First-principles data

Hf$_3$ZrC$_2$N$_2$ in I4/mmm; DFT-r2SCAN; lattice constant a: 4.593 Å; lattice constant c: 9.177 Å; density: 11.64 g/cm³; mean distance to the nearest neighbour: 2.286 Å; shortest distance from C to its first shell of neighbours: 2.271 Å; longest distance from C to its first shell of neighbours: 2.318 Å
HfSeTe in P3m1, +1% uniaxial strain along [11-20]; PBE+D3(BJ); lattice constant a: 3.788 Å; lattice constant c: 19.11 Å; density: 8.032 g/cm³; mean distance to the nearest neighbour: 2.755 Å; shortest distance from Hf to its first shell of neighbours: 2.657 Å; longest distance from Hf to its first shell of neighbours: 2.882 Å
Ir$_3$Co$_7$ in P3m1; DFT-r2SCAN; lattice constant a: 2.623 Å; lattice constant c: 20.38 Å; density: 13.53 g/cm³; mean distance to the nearest neighbour: 2.489 Å; shortest distance from Co to its first shell of neighbours: 2.417 Å; longest distance from Co to its first shell of neighbours: 2.626 Å
Fe$_3$Co$_7$ in Amm2, -1% biaxial strain in the (001) plane; DFT-PBEsol; lattice constant a: 4.003 Å; lattice constant b: 2.426 Å; lattice constant c: 21.50 Å; density: 9.227 g/cm³; mean distance to the nearest neighbour: 2.426 Å; shortest distance from Fe to its first shell of neighbours: 2.426 Å